{"compound": "SiSeS", "space_group": "C2/m", "method": "r²SCAN+rVV10", "density of states effective mass for electrons [m0]": 1.5, "conduction band effective density of states Nc at 300 K [cm⁻³]": 4.6e+19, "splitting between the lowest and second-lowest conduction bands [eV]": 1.15, "hole eff. mass [m0]": 1.6, "effective hole mass for density of states calculations [m0]": 2.7, "effective density of states in the valence band at 300 K [cm⁻³]": 1.1e+20}
{"compound": "Zr3Co8Ni", "space_group": "R3m", "method": "r²SCAN", "electric field gradient (EFG) Vzz at nickel nuclei [×10²¹ V/m²]": -0.14, "quadrupole asymmetry parameter for nickel": 0.00, "absolute value of the nuclear quadrupole coupling constant of nickel [MHz]": 0.547, "highest NQR transition frequency for Ni [MHz]": 0.274}
{"compound": "V2Mo5", "space_group": "C2/m", "method": "r²SCAN", "CIE L*": 81, "colour parameter a*": -2, "b* value": 1, "chroma (C*ab)": 2}
{"compound": "Ni3Rh3Ga2", "space_group": "Pmmm", "method": "r²SCAN", "mean Bader effective charge QB of Ni [e]": 0.11, "mean Bader effective charge QB of Rh [e]": -0.51, "mean Bader effective charge QB of Ga [e]": 0.60}
{"compound": "Ca2ZnZrS5", "space_group": "Cmc21", "method": "r²SCAN with spin–orbit coupling", "SOC-induced valence-band spin splitting [meV]": 0.00, "conduction-band spin splitting [meV]": 0.00}
{"compound": "Li2PbOsCl8", "space_group": "P-1", "method": "r²SCAN+rVV10", "dNN(Os–Cl) [Å]": 2.30, "dNN(Li–Cl) [Å]": 2.33, "dNN(Pb–Cl) [Å]": 2.84}
{"compound": "RbH3", "space_group": "R3m", "method": "HSE", "theoretical band gap [eV]": 4.38}
{"compound": "La3Pd2Zn2Si4", "space_group": "Immm", "method": "r²SCAN", "ratio of absorption cross-section to particle volume for a small sphere suspended in water at wavelengths of 400 to 700 nm [μm²/μm³]": 14, "ratio of absorption cross-section to particle volume for a small sphere suspended in water at wavelengths of 700 to 1350 nm [μm²/μm³]": 6.6}
{"compound": "Mg2TiSn", "space_group": "P4/mmm", "method": "r²SCAN", "remark": "metallic, and in good metals electrons carry most of the heat", "electronic part of the thermal conductivity at 300 K derived from the electrical resistivity via the W–F law [W/m·K]": 41, "bulk-to-shear modulus ratio": 1.29, "longitudinal wave speed cL [km/s]": 5.55, "shear wave velocity [km/s]": 3.42, "vm [km/s]": 3.78, "Debye temp. [K]": 414, "minimum lattice thermal conductivity [W/m·K]": 0.93}
{"compound": "BaAgCd2", "space_group": "Cmcm", "method": "r²SCAN", "reflectance dip wavelength [nm]": 560, "reflectance at the local minimum of the reflection spectrum [%]": 55}
{"compound": "Ba3SnO5", "space_group": "I4/mcm", "method": "r²SCAN", "shear modulus G [GPa]": 35.5, "elastic modulus [GPa]": 90.8, "lateral contraction ratio ν": 0.28, "volumetric mass density [g cm⁻³]": 6.10, "bulk modulus (K) [GPa]": 67.1, "universal anisotropy": 0.35}
{"compound": "YRhPt", "space_group": "Imma", "method": "r²SCAN", "DOS at EF with SOC [per eV per atom]": 0.75, "E_coh with spin-orbit coupling [eV per atom]": 5.81}
{"compound": "La2CoAl4Ge2", "space_group": "I4/mmm", "method": "r²SCAN", "log-log slope of magnetic moment versus volume": -0.61, "bulk modulus (K) [GPa]": 83.1}
{"compound": "Zr6CoPt2", "space_group": "Amm2", "method": "r²SCAN", "C11 [GPa]": 166, "C12 [GPa]": 103, "C13 [GPa]": 118, "C22 [GPa]": 183, "C23 [GPa]": 109, "C33 [GPa]": 193}
{"compound": "CsAu2F7", "space_group": "C2/c", "method": "r²SCAN", "number of electrons in occupied 5p states per Cs atom": 6.0, "occupied Cs 5p band centre relative to the VBM [eV]": -4.57, "number of electrons in occupied 5d states per Au atom": 8.6, "occupied Au 5d band centre relative to the VBM [eV]": -2.77, "number of electrons in occupied 2p states per F atom": 5.6, "occupied F 2p band centre relative to the VBM [eV]": -2.78}
{"compound": "La5Sn4", "space_group": "Pnma", "method": "r²SCAN", "C11 [GPa]": 90.2, "C12 [GPa]": 21.3, "C13 [GPa]": 31.7, "C22 [GPa]": 88.6, "C23 [GPa]": 27.6, "C33 [GPa]": 96.5}
{"compound": "Ba2AgAl3", "space_group": "Cm", "method": "r²SCAN", "C11 [GPa]": 54.5, "C12 [GPa]": 32.5, "C13 [GPa]": 22.4, "C22 [GPa]": 72.1, "C23 [GPa]": 12.1, "C33 [GPa]": 48.7}
{"compound": "MnPt2Zn2", "space_group": "Cmmm", "method": "r²SCAN", "volumetric mass density [g cm⁻³]": 13.3}
{"compound": "TiPdSi", "space_group": "Pnma", "method": "r²SCAN", "DOS(EF) [per eV per atom]": 0.13}
{"compound": "Sr2Au3Ga4Sb", "space_group": "P-4m2", "method": "r²SCAN", "mean Bader effective charge QB of Sr [e]": 1.43, "mean Bader effective charge QB of Au [e]": -1.16, "mean Bader effective charge QB of Ga [e]": 0.24, "mean Bader effective charge QB of Sb [e]": -0.33}
{"compound": "SrUS3", "space_group": "Pnma", "method": "r²SCAN", "mean atomic volume [Å^3/atom]": 24.5}
{"compound": "Ca3Pd2Ag3", "space_group": "P-62m", "method": "r²SCAN", "mean atomic volume [Å^3/atom]": 22.3}
{"compound": "C5H16Cl2MgO9P2", "space_group": "P-1", "method": "r²SCAN with spin–orbit coupling", "SOC-induced valence-band spin splitting [meV]": 0.00, "spin-splitting parameter α of the valence band [eV Å]": 0.00, "conduction-band spin splitting [meV]": 0.00, "CB spin-splitting coefficient α [eV Å]": 0.00}
{"compound": "Ba2Mg12In5", "space_group": "R-3m", "method": "r²SCAN", "real part of the relative permittivity at 633 nm": -19, "ε″(633 nm)": 23}